Simulation summary

PET-OMAD-S (machine-learned potential) run on tetragonal VPdGe (P4/nmm) finished: enthalpy of formation = -0.38 eV/atom
Stillinger-Weber (force field) run on CdZn5S6 (P3m1), +3% biaxial strain in the (0001) plane, other dimensions held finished: E(ε) − E(0) = 21.28 meV atom⁻¹, average in-plane normal stress (+ tensile, − compressive) = 5.445 GPa
AM05 run on trigonal ScBP2 (P-3m1), external pressure of 5 GPa finished: electronic density of states near the Fermi level (within about 0.2 eV) = 0.273 states/eV per atom
LAK run on tetragonal WSe3 (P4/ncc) finished: me* = 0.40 m_e